Q: What does PBEsol ΔSCF on r2SCAN+rVV10 geometries give for a surface Ru atom (bonded to H, 6 Al and 4 Ru; level with the adsorbate-free surface's top heavy atom) beside reacted dicobalt hexacarbonyl tert-butylacetylene (split into C10H9Co2O4 (on Al and Ru), 2 × CO (on Ru) and H (on Ru)) on bare, unpassivated (110) RuAl (coverage = 1.00/nm2) (remark: its lab check passed, but had no case like this; other products may be lower)?
A: The core-level Ru 3d5/2 binding-energy shift (relative to the substrate's own line) is -0.10 eV.